First-principles data

AuPdTi6 (Pm-3, no. 200); PBEsol, Reuss's bound at 300 K; B_R (300 K, PBEsol) 145.2 GPa